Formula, Space group, Case, Theory, Result
rock-salt PbTe, Fm-3m, -1.5% biaxial strain in the (110) plane, MACE-MPA-0 (machine-learned potential), strain energy Es 3.559 meV atom⁻¹; average in-plane stress (tensile positive) -1.094 GPa
NiPdGeSi, #11, +3% biaxial strain in the (001) plane, CHGNet 0.3.0 (machine-learned potential), strain energy Es 4.479 meV atom⁻¹; average in-plane stress (tensile positive) 1.399 GPa
Al2ScLaO6, #164, -0.5% biaxial strain in the (10-10) plane, PET-OMat-S (machine-learned potential), strain energy Es 0.391 meV atom⁻¹; average in-plane stress (tensile positive) -1.056 GPa
Sr2CuO4, I4/mmm, +1.5% uniaxial strain along [001], PET-OMat-S (machine-learned potential), strain energy Es 1.604 meV atom⁻¹; axial stress under uniaxial loading (tensile positive) 2.422 GPa
Ni2Pd3PtSi3, #38, +1% uniaxial strain along [100], PET-OMat-S (machine-learned potential), strain energy Es 0.255 meV atom⁻¹; axial stress under uniaxial loading (tensile positive) 0.646 GPa
LaYO3, P3m1, "+2% uniaxial strain along [0001], other dimensions held", GGA-PBEsol, strain energy Es 2.433 meV atom⁻¹; axial stress under uniaxial loading (tensile positive) 2.939 GPa
Ni2CoFeB4, #25, +4.5% shear strain between [100] and [010], PET-OMat-S (machine-learned potential), strain energy Es 7.600 meV atom⁻¹; shear stress 6.880 GPa
ordered Sn0.125Si0.875C, #8, +1% biaxial strain in the (001) plane, MACE-MPA-0+D3(BJ) (machine-learned potential), strain energy Es 3.417 meV atom⁻¹; average in-plane stress (tensile positive) 4.929 GPa
Al3AgLi2O6, #12, "-2.4% biaxial strain in the (001) plane, other dimensions held", MACE-MPA-0 (machine-learned potential), strain energy Es 12.32 meV atom⁻¹; average in-plane stress (tensile positive) -9.226 GPa
Zn3CdS3Se, #156, +3% biaxial strain in the (0001) plane, PET-OMat-S (machine-learned potential), strain energy Es 14.08 meV atom⁻¹; average in-plane stress (tensile positive) 3.189 GPa
tetragonal perovskite TiBaO3, -, -2.4% biaxial strain in the (001) plane, RPBE, strain energy Es 8.825 meV atom⁻¹; average in-plane stress (tensile positive) -3.501 GPa
Ti3VC2N2, R3m, -3% biaxial strain in the (0001) plane, PET-MAD-S 1.6 (machine-learned potential), strain energy Es 27.11 meV atom⁻¹; average in-plane stress (tensile positive) -15.73 GPa
VNb3Ti2N6, #156, +1% biaxial strain in the (0001) plane, PET-OMat-S (machine-learned potential), strain energy Es 1.668 meV atom⁻¹; average in-plane stress (tensile positive) 2.145 GPa
orthorhombic NaOH, -, "-1.5% uniaxial strain along [100], other dimensions held", GGA-PBE, strain energy Es 0.639 meV atom⁻¹; axial stress under uniaxial loading (tensile positive) -1.229 GPa
LiH, Fm-3m, +2% uniaxial strain along [111], PET-MAD-S 1.6+D3(BJ) (machine-learned potential), strain energy Es 1.003 meV atom⁻¹; axial stress under uniaxial loading (tensile positive) 2.120 GPa
sinoite (Si2N2O), -, +1% biaxial strain in the (001) plane, DFT-LDA, strain energy Es 2.551 meV atom⁻¹; average in-plane stress (tensile positive) 3.511 GPa
HfTiSn2S8, C2/m, +3% shear strain between [100] and [010], MACE-MPA-0+D3(BJ) (machine-learned potential), strain energy Es 1.825 meV atom⁻¹; shear stress 0.885 GPa
AlBN2, P3m1, -3% biaxial strain in the (0001) plane, GGA-PBE, strain energy Es 27.80 meV atom⁻¹; average in-plane stress (tensile positive) -18.28 GPa
MoReTi2S8, #156, +6.75% shear strain between [11-20] and [1-100], PBE+D3(BJ), strain energy Es 11.33 meV atom⁻¹; shear stress 3.096 GPa
ordered Hf0.75Zr0.25O2, #38, +1.6% biaxial strain in the (100) plane, r²SCAN, strain energy Es 4.577 meV atom⁻¹; average in-plane stress (tensile positive) 4.335 GPa
ordered Ge1.5Si1.5N4, #6, +0.8% biaxial strain in the (001) plane, PET-OMAD-S (machine-learned potential), strain energy Es 1.699 meV atom⁻¹; average in-plane stress (tensile positive) 2.973 GPa
CoRh, #156, -1.2% biaxial strain in the (0001) plane, MACE-MPA-0 (machine-learned potential), strain energy Es 5.939 meV atom⁻¹; average in-plane stress (tensile positive) -6.330 GPa
SnHf3O8, #38, -0.75% uniaxial strain along [001], PET-OMat-S (machine-learned potential), strain energy Es 0.446 meV atom⁻¹; axial stress under uniaxial loading (tensile positive) -1.702 GPa
ordered Sn0.125Si0.875, #215, -1% biaxial strain in the (001) plane, GFN1-xTB (tight binding), strain energy Es 1.737 meV atom⁻¹; average in-plane stress (tensile positive) -1.236 GPa